Calculated properties

* ordered BiSbSe$_{1.5}$Te$_{1.5}$, neutral antisite antimony on the tellurium sublattice (SbTe) (3-fold site) in a sheet, 20-site supercell: DFT-HSE06 (remark: doubtful) CBM depth below vacuum 5.1 eV
* monoclinic KLiO$_2$Zn (C2/m, monoclinic), (1 1 0) facet, thickness t = 9.4 Å: DFT-PBEsol CBM depth below vacuum 1.9 eV
* orthorhombic HgIn$_4$Se$_3$ (Pmn2$_1$, orthorhombic), (0 1 0) facet, thickness t = 8.0 Å: DFT-r2SCAN CBM depth below vacuum 3.6 eV
* CaBiO2I (I4mm), (100) surface, 8.0 Å film: DFT-r2SCAN CBM depth below vacuum 2.8 eV
* Sb6Se4Te5 (C2/m), sheet, 2 layers: HISS CBM depth below vacuum 4.6 eV
* InAl4As3Sb2 (Cm), (010) surface, 6.3 Å film: DFT-r2SCAN CBM depth below vacuum 4.8 eV
* orthorhombic Cs$_3$FH$_2$ (Immm, orthorhombic), (0 0 1) facet, thickness t = 19.6 Å: DFT (LDA) CBM depth below vacuum 1.2 eV
* rhombohedral AcNaPo$_2$ (R-3m, rhombohedral), (11-20) facet, thickness t = 9.6 Å: DFT-HSE06 CBM depth below vacuum 2.8 eV